{"formula": "NbS8SnTaTi", "sg": "No. 2", "xc": "HSE06+D3(BJ)", "density of states within about 0.4 eV of the Fermi energy [states/eV per atom]": 0.339, "ω_max(Γ) of the simulation cell [1/cm]": 368.9}
{"formula": "Ta4Nb4MnFe", "sg": "Cmmm", "xc": "r²SCAN", "density of states within about 0.4 eV of the Fermi energy [states/eV per atom]": 0.765, "ω_max(Γ) of the simulation cell [1/cm]": 263.3}
{"formula": "C2PTa3", "sg": "No. 194", "xc": "revTPSS", "density of states within about 0.4 eV of the Fermi energy [states/eV per atom]": 0.355}
{"formula": "YLu3B4", "sg": "Cm", "xc": "HSE06", "density of states within about 0.4 eV of the Fermi energy [states/eV per atom]": 0.458, "ω_max(Γ) of the simulation cell [1/cm]": 922.7, "E_mix (ref. YB and LuB, both Cmcm) [meV atom⁻¹]": 1.441}
{"formula": "Al10MoW", "sg": "No. 149", "xc": "HSE06", "density of states within about 0.4 eV of the Fermi energy [states/eV per atom]": 0.140}
{"formula": "C2N4Nb3V3", "sg": "No. 156", "xc": "HSE06", "density of states within about 0.4 eV of the Fermi energy [states/eV per atom]": 0.360}
{"formula": "MoPd2Zn", "sg": "I4/mmm", "xc": "r²SCAN", "density of states within about 0.4 eV of the Fermi energy [states/eV per atom]": 0.946, "G_VRH [GPa]": 57.27, "Young's modulus (Voigt–Reuss–Hill average) [GPa]": 157.0, "ω_max(Γ) of the simulation cell [1/cm]": 241.4, "Poisson's ratio ν_H in the Hill approximation": 0.370}
{"formula": "Cd2N2SeS5", "sg": "P1", "xc": "r2SCAN+D3(BJ)", "density of states within about 0.4 eV of the Fermi energy [states/eV per atom]": 0.170, "ω_max(Γ) of the simulation cell [1/cm]": 803.7, "E_mix (ref. CdNSe3 and CdNS3, both R-3) [meV atom⁻¹]": -0.748}